First-principles data

Calculations on the (1 1 0) surface of monoclinic Pt2ZnSi2 in C2/m, No. 12 (d_slab = 8.2 Å) with hybrid DFT (HSE06) (remark: doubtful: it includes the strain energy of another functional's geometry) yield a surface energy of 1.36 J/m2. Calculations on the (1 1 0) surface of o-HfO2 in Pca2_1, No. 29 (d_slab = 3.6 Å) with DFT (LDA) (remark: doubtful: it includes the strain energy of another functional's geometry) yield a surface energy of 1.52 J/m2.